Computed values

At the r2SCAN level, MnRu3Al2 (P4/mmm) (remark: not the ground state) shows a density of states N(E) averaged over approximately E_F ± 0.2 eV of 0.508 states/eV per atom, a spin polarisation of the electronic states near the Fermi level of 29.82 % and a largest local magnetic moment (spin contribution) of 3.208 μB.
At the r2SCAN+SOC level, Al3Co2Ru (P4/mmm, tetragonal) shows a density of states N(E) averaged over approximately E_F ± 0.2 eV of 0.335 states/eV per atom.
At the r2SCAN level, CoFe5Ni3Pt (P4mm, tetragonal) (-1.6% isotropic strain within the (001) plane) shows a density of states N(E) averaged over approximately E_F ± 0.2 eV of 0.676 states/eV per atom, a spin polarisation of the electronic states near the Fermi level of -61.05 % and a largest local magnetic moment (spin contribution) of 3.101 μB.
At the HSE06 level, Ag6AsAu2 (Immm, orthorhombic) (with the lattice vectors of Au2Ag6Sb) (remark: doubtful) shows a density of states N(E) averaged over approximately E_F ± 0.2 eV of 0.286 states/eV per atom.
In experiments on Fe0.5Ni0.5 (alloy, Fm-3m), the ordered moment is 2.54 μB (single crystal, for Fe, 300 K, disordered, neutron scattering). At the HSE06 level, tetrataenite (FeNi) shows a density of states N(E) averaged over approximately E_F ± 0.2 eV of 0.440 states/eV per atom, a spin polarisation of the electronic states near the Fermi level of -55.53 % and a largest local magnetic moment (spin contribution) of 3.163 μB.
According to PBEsol, ZnCu2O3 (Cmmm) has a density of states N(E) averaged over approximately E_F ± 0.2 eV of 0.361 states/eV per atom.
At the PBEsol level, Mo6NbTaTi (P312, trigonal) (+1.5% isotropic strain within the (0001) plane) shows a density of states N(E) averaged over approximately E_F ± 0.2 eV of 0.731 states/eV per atom, a strain energy of 5.428 meV per atom and an average in-plane normal stress (+ tensile, − compressive) of 4.182 GPa.
At the PBEsol level, CoNb6Pt (Pm-3, cubic) shows a density of states N(E) averaged over approximately E_F ± 0.2 eV of 1.017 states/eV per atom, a spin polarisation of the electronic states near the Fermi level of 10.33 % and a largest local magnetic moment (spin contribution) of 0.546 μB.
At the PBEsol level, B2FeW2 (P4/mbm, tetragonal) (+0.5% uniaxial strain parallel to [001]) shows a density of states N(E) averaged over approximately E_F ± 0.2 eV of 0.508 states/eV per atom, a spin polarisation of the electronic states near the Fermi level of -44.02 %, a largest local magnetic moment (spin contribution) of 1.509 μB, an orbital contribution to the magnetic moment of the most magnetic element of 0.106 μB, a strain energy of 0.289 meV per atom and a uniaxial normal stress (compression negative) of 1.695 GPa.
At the MGGAC level, AlFe2Ta (P4/mmm, tetragonal) (with the lattice vectors of VFe2Al) shows a density of states N(E) averaged over approximately E_F ± 0.2 eV of 0.177 states/eV per atom and an average band velocity magnitude at E_F of 4.094 10⁵ m/s.
At the HSEsol level, NiRh4 (R-3m, rhombohedral) shows a density of states N(E) averaged over approximately E_F ± 0.2 eV of 0.735 states/eV per atom, a spin polarisation of the electronic states near the Fermi level of 1.21 % and a largest local magnetic moment (spin contribution) of 1.225 μB.
At the HSE12 level, AgPt7 (Fm-3m, cubic) shows a density of states N(E) averaged over approximately E_F ± 0.2 eV of 0.738 states/eV per atom.
At the LDA level, Al6CoCu (P-6m2, hexagonal) (remark: doubtful) shows a density of states N(E) averaged over approximately E_F ± 0.2 eV of 0.409 states/eV per atom.
At the optB88-vdW level, Au7Fe (Fm-3m, cubic) shows a density of states N(E) averaged over approximately E_F ± 0.2 eV of 0.942 states/eV per atom, a spin polarisation of the electronic states near the Fermi level of -66.06 % and a largest local magnetic moment (spin contribution) of 2.949 μB.
According to r2SCAN, Al2NPSn6 (C2/m, monoclinic) has a density of states N(E) averaged over approximately E_F ± 0.2 eV of 0.394 states/eV per atom.
At the vdW-DF-cx level, AlNb4Ru5 (P4/mmm, tetragonal) shows a density of states N(E) averaged over approximately E_F ± 0.2 eV of 0.918 states/eV per atom.
At the PBEsol level, CoMo3Rh4 (Cmm2, orthorhombic) shows a density of states N(E) averaged over approximately E_F ± 0.2 eV of 1.097 states/eV per atom.
According to SCAN, 3R-S2Ta (+1% uniaxial strain parallel to [1-100]) has a density of states N(E) averaged over approximately E_F ± 0.2 eV of 0.759 states/eV per atom and an average band velocity magnitude at E_F of 2.657 10⁵ m/s.
According to r2SCAN, MoNb5Si2 (P-4m2, tetragonal) has a density of states N(E) averaged over approximately E_F ± 0.2 eV of 0.913 states/eV per atom.
According to LDA, Al3Ni2Pt (P3m1, trigonal) ((10-10) in-plane biaxial strain of +1%, no out-of-plane cell relaxation) has a density of states N(E) averaged over approximately E_F ± 0.2 eV of 0.514 states/eV per atom.
According to LDA, Mo2Si2V (P4/mbm, tetragonal) has a density of states N(E) averaged over approximately E_F ± 0.2 eV of 0.856 states/eV per atom.
At the AM05 level, MnNbO6Sr2 (Fm-3m, cubic) (starting from the Fm-3m structure) shows a density of states N(E) averaged over approximately E_F ± 0.2 eV of 0.271 states/eV per atom, a spin polarisation of the electronic states near the Fermi level of 31.20 % and a largest local magnetic moment (spin contribution) of 2.963 μB.
At the HSE06 level, PtSe2Te2Ti (P-3m1, trigonal) shows a density of states N(E) averaged over approximately E_F ± 0.2 eV of 0.152 states/eV per atom.
According to r2SCAN+SOC, AsBi2Te (R-3m, rhombohedral) (remark: doubtful) has a density of states N(E) averaged over approximately E_F ± 0.2 eV of 0.511 states/eV per atom and an average band velocity magnitude at E_F of 7.673 10⁵ m/s.
At the MS-PBEl level, AgInSn (R3m, rhombohedral) shows a density of states N(E) averaged over approximately E_F ± 0.2 eV of 0.415 states/eV per atom and an average band velocity magnitude at E_F of 10.76 10⁵ m/s.
At the r2SCAN+SOC level, Ba2Pt3CuSn4 (P-4m2) (+1.5% uniaxial strain along [001]) shows a density of states N(E) averaged over approximately E_F ± 0.2 eV of 0.479 states/eV per atom.
At the r2SCAN level, Y2Ni2Sn (Immm) shows a density of states N(E) averaged over approximately E_F ± 0.2 eV of 0.648 states/eV per atom.
At the optB88-vdW level, CoGa5La (P4/mmm, tetragonal) shows a density of states N(E) averaged over approximately E_F ± 0.2 eV of 0.364 states/eV per atom.
According to WC, C2SiW (R3m, rhombohedral) (+1.6% uniaxial strain parallel to [1-100]) has a density of states N(E) averaged over approximately E_F ± 0.2 eV of 0.401 states/eV per atom and an average band velocity magnitude at E_F of 3.420 10⁵ m/s.
At the AM05 level, Br2Cl4CsIrRb (I-4m2, tetragonal) (+1.2% isotropic strain within the (001) plane) (remark: doubtful: the average over energy may be far from the value at the Fermi level itself, and can even change the other way) shows a density of states N(E) averaged over approximately E_F ± 0.2 eV of 0.843 states/eV per atom.
According to TASK, C3Ta2Zr2 (C2/m, monoclinic) ([001]–[010] shear strain: +4.5%) has a density of states N(E) averaged over approximately E_F ± 0.2 eV of 0.268 states/eV per atom.
According to PBEsol, ZrTaPd8 (Cmmm) has a density of states N(E) averaged over approximately E_F ± 0.2 eV of 1.041 states/eV per atom.